DFT results

## SnK2HCl5 (Cmc21)
r2SCAN+rVV10 results
centroid of the occupied H 1s PDOS (E_VBM = 0): -7.00 eV
Cl 3p PDOS per atom integrated over occupied states: 5.6
centroid of the occupied Cl 3p PDOS (E_VBM = 0): -2.66 eV

## InTlCs2Cl6 (Fm-3m)
r2SCAN+rVV10 results
centroid of the occupied In 5s PDOS (E_VBM = 0): -7.10 eV
In 5p PDOS per atom integrated over occupied states: 1.5
Cl 3p PDOS per atom integrated over occupied states: 5.5
centroid of the occupied Cl 3p PDOS (E_VBM = 0): -2.21 eV